Simulation summary

compound	space group	system	method	remark	formation energy [eV]
GaAlAsSb	P3m1	neutral As-on-Sb antisite, 36-atom cell, from the pure elements	r2SCAN	-	-0.76
AlIn5	Cmmm	neutral In monovacancy (site 1 of 3), Al-rich limit, 36-atom supercell	r2SCAN+SOC	doubtful: the cells may differ in a second way, such as a distortion that only some of them made, so their differences needn't come from the stated change	-0.21
ordered Hg0.125Zn0.875S	P3m1	neutral Hg antisite on the Zn site (site 4 of 7), 48-atom supercell, elemental reference states	PBEsol	-	1.41
ordered In0.375Ga0.25Al0.375P	Pm	neutral Ga antisite on the Al site (site 3 of 3), 32-atom supercell, elemental reference states	HSE06	doubtful: it includes the strain energy of another functional's geometry	0.44